First-principles data

Formula & Symmetry & System & Functional & Harmonic average of the effective mass of holes over crystal directions [m_e] \\
\hline
ordered Mg0.5Zn0.5O & Cm, monoclinic & biaxially strained by +1.5% in the (001) plane & PBE+D3(BJ) & 0.834 \\